DFT results

Calculations on an O atom (bonded to 1 Ga and 2 Zn; 3.62 Å from the defect) at an O vacancy (charge +2; the missing O was bonded to 1 In and 2 Ga; nearest metals In at 2.5 Å, Ga at 2.6 Å, Ga at 2.8 Å, Zn at 3.3 Å and Zn at 3.3 Å) in a-InGaZnO4 at a low density of 4.75 g/cm³ with r²SCAN (remark: such values missed their lab check; a learned potential made the glass) yield a ¹⁷O NMR quadrupolar coupling parameter C_Q of 5.25 MHz and an asymmetry parameter of the nuclear quadrupole interaction of 0.08.